Crystal; Space group; Theory; Remark; Formation energy [eV per atom]
Ti3Rh; #221; DFT-PBEsol; -; -0.28
AuMg2N; #160; DFT-HSE06; doubtful: it includes the strain energy of another functional's geometry; -0.59
AgIn3As2Se2; P-4m2; DFT (LDA); -; -0.27
MgCa2Se3; #9; DFT-r2SCAN; -; -1.82
AgFeSr2O6; #148; AM05; doubtful: it includes the strain energy of another functional's geometry; -1.62
Nb2Sc2O7; #12; DFT-PBEsol; -; -2.98
TiIn3; I4/mmm; r2SCAN+D3(BJ); -; -0.15
RuTi3; #71; SCAN; -; -0.48
Mo2TaN; #65; DFT-HSE06; -; -0.26
NbNiP2; #194; DFT-r2SCAN; -; -0.82
VTi2C2Si; #156; DFT-HSE06; -; -0.86
MoAl2Sr2BaO9; #164; DFT-PBEsol; -; -2.87
Hg3BeS4; #121; PET-OMat-S (machine-learned potential); -; -0.33
GaB4P4Sb; #44; DFT-HSE06; -; -0.15
GeSn6C; P3m1; revTPSS; doubtful: it includes the strain energy of another functional's geometry; 0.43
GaIn3O6; #146; DFT-HSE06; doubtful: it includes the strain energy of another functional's geometry; -1.66